DFT results

Formula & Symmetry & System & Theory & Result \\
\hline
VSn2S6 & P-3m1 & at 2 GPa & rev-vdW-DF2 & lattice constant a 3.543 Å; c-axis lattice parameter 16.59 Å; theoretical density 4.425 g/cm³; average distance from each atom to its closest neighbor 2.508 Å; minimum first-shell distance around Sn 2.550 Å; distance from Sn to its farthest first-shell neighbor 2.551 Å \\
hexagonal ordered Ge$_{1.5}$Si$_{1.5}$N$_4$ & P-6, No. 174 & (0001) in-plane biaxial strain of +2.4% & DFT-PBEsol & lattice constant a 8.023 Å; c-axis lattice parameter 2.967 Å; theoretical density 4.158 g/cm³; average distance from each atom to its closest neighbor 1.787 Å; minimum first-shell distance around Si 1.763 Å; distance from Si to its farthest first-shell neighbor 1.770 Å \\
orthorhombic Pb$_3$HfTi$_2$O$_9$ & Cmmm, No. 65 & - & DFT-r2SCAN & lattice constant a 5.657 Å; b-axis lattice constant 16.96 Å; c-axis lattice parameter 4.020 Å; theoretical density 8.955 g/cm³; average distance from each atom to its closest neighbor 2.099 Å; minimum first-shell distance around O 1.914 Å \\
cubic V$_4$Fe$_2$C & Fd-3m, No. 227 & - & DFT-PBE & lattice constant a 10.86 Å \\
Hg2CoNb2O8 & C2/c & - & PBE+U & lattice constant a 20.02 Å; b-axis lattice constant 6.327 Å; c-axis lattice parameter 5.398 Å; conventional-cell β 90.80 deg \\
tetragonal ordered Ta$_{0.5}$Nb$_{0.5}$C & P4/mmm, No. 123 & (110) in-plane biaxial strain of -1% & DFT-PBEsol & lattice constant a 3.138 Å; c-axis lattice parameter 4.390 Å; theoretical density 11.45 g/cm³; average distance from each atom to its closest neighbor 2.195 Å; minimum first-shell distance around C 2.195 Å; distance from C to its farthest first-shell neighbor 2.234 Å \\
rhombohedral Co$_2$OS & R-3m, No. 166 & magnetic ordering: ferromagnetic & DFT-PBEsol & lattice constant a 2.892 Å; c-axis lattice parameter 16.70 Å; theoretical density 6.835 g/cm³; average distance from each atom to its closest neighbor 2.136 Å \\
monoclinic Mn$_2$AlSb & P2$_1$, No. 4 & - & DFT-PBE & lattice constant a 4.938 Å; b-axis lattice constant 4.992 Å; c-axis lattice parameter 4.944 Å; theoretical density 7.048 g/cm³; average distance from each atom to its closest neighbor 2.535 Å; conventional-cell β 90.59 deg \\